Calculated properties

Task: estimate the r2SCAN meta-GGA result for a boron atom occupying a silicon lattice site complexed with the carbon self-interstitial (B_Si–C_i) in 4H-carborundum (4H polytype, charge +1, Cs symmetry, local vibrational mode: the 2nd highest of 5).
Answer: ¹²C→¹³C isotope shift of the harmonic frequency for the defect's C atom -23.1 cm⁻¹

Q: What does HSE06 hybrid DFT give for P on Hf's site in monoclinic HfO2 (space group P21/c) (net spin 0 μB at charge +1 and 1 μB at charge 0, in a metastable form at charge 0) (remark: one charge is never the lowest (negative U); from an extrapolated curve; such barriers missed their lab check, and real ones can be far lower)?
A: The classical barrier for electron capture at charge state +1 (configuration-coordinate diagram) is 0.07 eV and the non-radiative electron-capture barrier by Marcus theory, starting from charge state +1 is 0.09 eV.

Task: estimate the r2SCAN+rVV10//rev-vdW-DF2 result for cyclo[CH2CH2CH2CHCH](ads) on NiSi(111), Ni/Si-terminated (remark: the same calculation in rev-vdW-DF2 missed its lab check).
Answer: adsorption energy E_ads (negative = bound) -1.97 eV and E_form using CH4 gas and H2 gas as references 3.46 eV

Task: estimate the rev-vdW-DF2//r2SCAN+rVV10 result for the reaction H* + H* → H2(g) (recombinative desorption) at the two atoms of one dimer (Si-H and Si-H) on otherwise clean Si(001)-2×1 with in-plane strain ε∥ = −1.5% (surface supercell of 2.29 nm²) (remark: not checked against measurements).
Answer: energy of reaction to the separated products 1.79 eV, pre-desorption reaction energy (to adsorbed products) 1.71 eV and energy needed to release the adsorbed product into the gas phase 0.07 eV

Task: estimate the DFT (PBEsol) result for rock-salt titanium mononitride (remark: not checked against measurements).
Answer: squared intraband plasma frequency in energy units, ħ²ω_p² 62.8 eV²

Task: estimate the ωB97M-V/SMD//B3LYP-D4 result for the first transition state in the aqueous cleavage of the Si-N bond of SiH3-NHSiH3 (a cluster model of hydrogen-rich nitride or polysilazane) by HF with H3O⁺ (3 further explicit waters, etchant at 1 mol/L, its parts already together, associative path; at this point: Si-F forms and H transfer).
Answer: Wiberg bond index (WBI) for the Si-N bond to the departing group 0.54, intrinsic atomic orbital (IAO) charge on the Si center 0.92 e, IAO-derived partial atomic charge on the N being displaced -0.94 e and Wiberg bond index (WBI) for the incipient Si–F bond 0.19

Task: estimate the r2SCAN meta-GGA result for aluminium (Al) (space group Fm-3m) (pure shear stress on the (110) plane in the [1-10] direction) (remark: past the first instability in r2SCAN).
Answer: lowest phonon frequency on a small supercell's q-grid at shear strain γ = 20% (zone-center acoustic modes omitted, negative for an unstable mode) -0.80 THz

Task: estimate the r2SCAN with HSE06 band edges result for S on O's site in cubic Y2O3 (space group Ia-3) (remark: the host's gap may be too narrow; the carriers probably lie mostly on the host's atoms).
Answer: transition level (2+/0) above E_v 1.67 eV and transition level (2+/0) below E_c 3.98 eV

Q: What does RPBE//rev-vdW-DF2 give for splitting of chemisorbed CH3CH2CH3 into adsorbed CH3CH2CH2 and a hydrogen adatom on Si-terminated NbSi2(10-12) (remark: not checked against measurements)?
A: The ΔE of reaction with adsorbates at infinite separation is -0.06 eV.

Q: What does r2SCAN meta-GGA give for interstitial Al in amorphous Zr61Ni39 (inserted into the largest voids, then relaxed, average over sites) (remark: a learned potential made the glass)?
A: The QTAIM charge of Al at the equilibrium position is 0.18 e, the volume of the Bader basin of Al at its resting site is 15.1 Å³, the magnetic moment of Al at rest is 0.0 μB and the first-neighbour distance of the Al atom at its local energy minimum is 2.47 Å.

Task: estimate the PBE0-D3(BJ)//ωB97X-D3(BJ) result for the conversion of gaseous Nb((CH3)3CN)(N(CH3)2)3 and H2O into gaseous Nb((CH3)3CNH)(N(CH3)2)3(OH) via addition (remark: not checked against measurements).
Answer: enthalpy change from reactants to products at 298 K -53.9 kJ mol⁻¹

Q: What does PBE0-D3(BJ)/SMD//B3LYP-D4 give for the aqueous cleavage of the In-O bond of In(OH)2(H2O)-OZn(OH)(H2O)2 (a cluster model of an oxide of In, Ga, Zn or Sn, such as IGZO or ITO) by water (extra explicit H2O: 3, medium: pure water, reaction: hydrolysis) (remark: this method missed its lab check; the metal has fewer neighbors than in many solids, so may react far more easily than its film; the metal may hold too few waters; ωB97M-V's barriers on metals are below measured ones; forms with a further bridge, which can be much lower, were left out)?
A: The overall free-energy barrier ΔG‡ (25 °C, largest climb from the reactants or any earlier minimum) is 38.9 kJ mol⁻¹ and the log10 of the Eyring rate constant per bond (s⁻¹) in pure water at 25 °C is 6.0.

Task: estimate the LAK with a full core hole on r2SCAN geometries result for an O atom (neighbours Ga at 1.87 Å (which has 4 O), Zn at 1.96 Å (4 O), In at 2.17 Å (6 O), Zn at 2.24 Å (5 O)) in amorphous In-Ga-Zn oxide (In:Ga:Zn = 1:3:6) (defect-free, quenched sample 3, 1 eV broadening, energy scale calibrated to ZnO's measured peak) (remark: such values missed their lab check; a learned potential made the glass).
Answer: X-ray absorption onset E_onset at the O K edge (0.25 Mb criterion) 532.06 eV, absorption-weighted mean photon energy ⟨E⟩ at the O K edge from 528 to 548 eV 538.65 eV, O K-edge XAS peak position (1st of 2 peaks) 534.2 eV and O K-edge NEXAFS peak energy (2nd peak out of 2) 538.9 eV

Task: estimate the PBE0-D3(BJ)//ωB97X-D3(BJ) result for the gas-phase dissociative electron attachment e⁻ + W(vinyl)F5 → WF5 + C2H3⁻ (remark: not checked against measurements).
Answer: 0 K thermochemical limit for the reaction 1.86 eV

Q: What does transition-state theory on optB88-vdW//r2SCAN+rVV10 give for Mo(C6H6)2 adsorbed on a full inhibitor layer of acetylacetone (enol) (bound by Hacac + OH* → C5H7O2* + H2O; 3.6 per nm²), less one molecule per cell, on amorphous Al2O3 surface bearing 7.2 OH groups per nm² (supercell area of 1.11 nm²) (remark: not checked against measurements; a structure isn't fully relaxed; one patch of a glass that a learned potential made; the slab has a lower form; with estimated vibrations)?
A: The Arrhenius desorption activation energy of the intact molecule at 250 °C is 0.60 eV, the log10 of the first-order rate constant for molecular desorption in s⁻¹ at 150 °C is 9.2, the log10 of the first-order rate constant for molecular desorption in s⁻¹ at 250 °C is 10.6 and the log10 of the first-order rate constant for molecular desorption in s⁻¹ at 350 °C is 11.5.

Task: estimate the r2SCAN meta-GGA result for zinc-blende aluminium antimonide.
Answer: phonon f_max 10.3 THz, slow S-wave velocity V_S2 averaged over propagation directions 2.60 km s⁻¹, angle-averaged fast transverse acoustic (FTA) wave speed 2.97 km s⁻¹ and angle-averaged longitudinal acoustic (LA) velocity 4.88 km s⁻¹

Task: estimate the r2SCAN ΔSCF on r2SCAN+rVV10 geometries result for a surface Cu atom (bonded to 9 Cu, and to F of the adsorbate; 0.1 Å above the adsorbate-free surface's top heavy atom) beside intact adsorbed AlMe2F on clean Cu(111) (adsorbed at an areal density of 1.14/nm²) (remark: its lab check passed, but had no case like this).
Answer: Cu 2p3/2 BE (vs. E_F, one-point calibration to experiment) 932.47 eV, Cu 2p3/2 CLS relative to the substrate component -0.34 eV, Cu 2p3/2 initial-state shift vs. the substrate line -0.34 eV and Cu 2p3/2 core-level shift from the substrate line (final-state part only) 0.00 eV

Q: What does ωB97M-V/SMD//B3LYP-D4 give for the aqueous cleavage of the Si-N bond of Si(OH)3-NHCH3 (a cluster model of SiCN) by acid hydrolysis with H3O⁺ (3 further explicit waters, etchant at 1 mol/L, associative path) (remark: this method missed its lab check)?
A: The electronic energy ΔE of the prereaction complex referenced to the free reactants is -96.1 kJ mol⁻¹, the electronic energy of TS1 (Si–O bond formation) relative to the isolated reactants is -92.0 kJ mol⁻¹, the electronic energy change on forming the intermediate adduct from the isolated reactants is -105.4 kJ mol⁻¹, the E_elec(TS2, Si–N breaking and H transfer) − E_elec(separated reactants) is -53.2 kJ mol⁻¹ and the electronic energy ΔE of the product complex referenced to the free reactants is -162.6 kJ mol⁻¹.

Task: estimate the ωB97M-V//PBE0-D3(BJ) result for the gas-phase reaction Al(CH3CH(CH2)CH3)2(N(CH3)2) → AlH(CH3CH(CH2)CH3)(N(CH3)2) + CH3C(CH2)CH3 (remark: this method missed its lab check).
Answer: molar enthalpy of reaction at 298 K 105.2 kJ mol⁻¹

Task: estimate the r2SCAN meta-GGA result for m-Hf0.5Zr0.5O2 (P21/c) (in-plane cell vectors of the polar phase's (111) plane scaled by -2% biaxial strain, own orientation of lowest energy, one special quasi-random Hf16Zr16O64 cell) (remark: not checked against measurements; the monoclinic phase is strongly distorted).
Answer: ε_r^S (static, mean) 21.3, out-of-plane static dielectric constant at constant strain, long axis about 55° and twofold axis about 55° off the film normal, the normal lying in its acute angle 20.4, average high-frequency dielectric constant ε_∞ 4.69, smallest principal static relative permittivity, strain-clamped 15.6, second-largest principal static permittivity at constant strain 21.1 and largest eigenvalue of the static dielectric tensor at fixed strain 27.2

Task: estimate the transition-state theory on RPBE//r2SCAN+rVV10 result for the etch step (*O)2ZrF2 + HF(g) → (*O)ZrF3···*OH (HF adding across the Zr-O back bond; once the site has reacted with 1 HF; Zr in place of the reacting Si atom; the site also has a dative bond to *OH) on α-cristobalite SiO2(101) with 4.9 single silanols per nm² (1.63 nm² cell) (remark: r2SCAN+rVV10 missed its lab check on barriers).
Answer: common logarithm of the reaction frequency per free site in s⁻¹ at 600 °C, gas supplied at 1 Torr 2.7

Task: estimate the r2SCAN meta-GGA result for an unsupported 1.11-nm-thick nanosheet with (111) faces, made of iridium (Ir) (space group Fm-3m) (slab of 5 atomic layers, ordered F adlayer (7.8 atoms/nm²) on the top surface, 300 K, transport along [10-1]) (remark: not checked against measurements; for the clean film: its moments are unsure).
Answer: ballistic conductance ratio G/G_clean (same crystallographic direction) 0.797

Task: estimate the PW6B95-D3(BJ)//ωB97X-D3(BJ) result for the gas-phase ligand exchange RhCl(CO)2 + Al(N(CH3)2)3 → Rh(N(CH3)2)(CO)2 + Al(N(CH3)2)2Cl (remark: not checked against measurements).
Answer: enthalpy change from reactants to products at 298 K -14.6 kJ mol⁻¹

Q: What does ωB97X-D3(BJ) give for the pre-reaction complex of the gas-phase protolysis MoCl4 + N2H4 → Mo(NH2NH)Cl3 + HCl (triplet state)?
A: The r(H–Cl) for the bond made in the reaction is 2.67 Å and the MBO(H–Cl) for the bond formed during the reaction is 0.03.

Task: estimate the PBE0-D3(BJ)//ωB97X-D3(BJ) result for the gas-phase dissociative electron attachment e⁻ + ScH2(OH) → ScH(OH) + H⁻ (remark: not checked against measurements).
Answer: 0 K thermochemical limit for the reaction 2.33 eV

Task: estimate the ωB97X-D3(BJ) result for gaseous GeHCl⁻ (doublet, anion of: chlorogermylene).
Answer: zero-point energy correction 0.171 eV

Q: What does scalar-relativistic Hartree-Fock give for the isolated neutral Mg–Cl diatomic system (pair energy minus the sum of the isolated-atom energies, lowest state found) (remark: not checked against measurements)?
A: The pair interaction energy at an interatomic distance of 0.9 Å is 82.92 eV, the pair interaction energy at an interatomic distance of 1 Å is 58.02 eV, the pair interaction energy at an interatomic distance of 1.1 Å is 40.93 eV, the pair interaction energy at an interatomic distance of 1.2 Å is 28.15 eV, the pair interaction energy at an interatomic distance of 1.3 Å is 18.40 eV and the pair interaction energy at an interatomic distance of 1.4 Å is 11.24 eV.

Q: What does RPBE//rev-vdW-DF2 give for the loss of one H atom from adsorbed AlHF to the Mo(110) surface, leaving AlF* and H*?
A: The barrier height from the adsorbed reactant to the transition state is 0.04 eV.

Q: What does a mean-field microkinetic model on optB88-vdW//rev-vdW-DF2 (worse than guessing on published processes) give for Ru deposition on an Ru(0001) substrate by thermal ALD with sequential exposures to RuH2(PF3)4 and then H2O (doses: 10 Pa for 2 s then 100 Pa for 10 s, with 5 s purges) (remark: this model missed its lab check; unlimited, CVD-like growth from an endless supply of gas, with solid RuO2 favoured)?
A: The net growth per cycle of ruthenium at a deposition temperature of 300 °C is 0.37 atoms/nm² and the net growth per cycle of ruthenium at a deposition temperature of 400 °C is 0.54 atoms/nm².

Task: estimate the rev-vdW-DF2 result for Br/TiSi(210) (atomic adlayer, Si-terminated substrate, b < c < a) (A = 0.97 nm²) (remark: not checked against measurements; at best metastable in rev-vdW-DF2; may be far too high, as forms that rebuild the surface were set aside).
Answer: mean formation energy per adsorbate at 12.3 per nm², against Br2(g) -0.96 eV

Task: estimate the CCSD(T)//ωB97X-D3(BJ) result for the gas-phase dissociation BMe(NH3) → B(NH3) + CH3 (remark: not checked against measurements).
Answer: dissociation energy at 0 K 3.68 eV

Q: What does PBE0-D3(BJ) give for the gas-phase reaction Ta(NEt)H3 → Ta(NEt)H2 + H?
A: The R(Ta-H_LG) in the reactant, LG = leaving group is 1.781 Å, the total bond order to the leaving ligand (Wiberg-Mayer analysis) is 0.87, the reciprocal of the compliance constant of the bond that breaks is 194 N/m, the total Bader charge of the departing ligand in the reactant complex is -0.51 e and the vertical electronic dissociation energy (unrelaxed fragments) is 341 kJ mol⁻¹.